Computed values

hexagonal tantalum heminitride (P63/mmc), with the lattice vectors of Mo2N / GGA-PBEsol / min. optical phonon freq. at Γ (imag. as negative) 41.87 cm^-1
tetragonal Cd4S5Zn (I-4m2) / DFT-LDA / electron band mass 0.12 m_0
rhombohedral HfO6SiSn2 (R3), (0001) in-plane biaxial strain of -2% / r²SCAN+rVV10 / atomic volume 14.8 Å³/atom
trigonal AlAsGaSb (P3m1), (0001) in-plane biaxial strain of -2.4% / r2SCAN meta-GGA / strain energy 14.86 meV per atom / mean in-plane stress (negative in compression) -3.967 GPa
orthorhombic Al5PSb4 (Imm2) / r2SCAN meta-GGA / calculated E_gap 1.06 eV
cubic barium aluminum niobate (Fm-3m), uniaxially strained by +2% along [111] / MACE-MPA-0 (machine-learned potential) / strain energy 4.519 meV per atom / uniaxial stress (+ tensile, − compressive) 5.467 GPa
Ba4Zn3AgGe4 (I-42m) / HSEsol / average DOS within approximately ±0.4 eV of the Fermi level 0.287 states/eV per atom
orthorhombic copper(II) metasilicate (Pmma), (001) in-plane biaxial strain of +1%, no out-of-plane cell relaxation / DFT-LDA (remark: not the ground state) / net magnetic moment μ 0.20 μ_B/atom
GaAlS3 (Cc), +0.5% uniaxial strain along [001] / r2SCAN meta-GGA / ε(0) 8.5
tetragonal titanium orthosilicate (I-4m2) / AM05 (remark: without LO-TO splitting) / top zone-centre optical mode 803 cm^-1
tetragonal SSe2TeZn4 (I-42m) / GGA-PBEsol / ΔE_f -0.62 eV/atom
zinc-blende ZnS (F-43m) / HISS / calculated E_gap 3.92 eV [experimental value: band gap = 3.7 eV (zincblende, 300 K)]